First-principles data

reaction Ir(acac)(CO)* → Ir(acac)* + CO* on Ir(111), acac: acetylacetonate by rev-vdW-DF2 → Ir-C bond length in the transition state (breaking bond) 2.63 Å, absolute value of the transition-state imaginary frequency, frozen slab 77 cm-1, Bader charge on the adsorbate in the transition state (net) 0.04 e, ZPE correction to the forward barrier -0.03 eV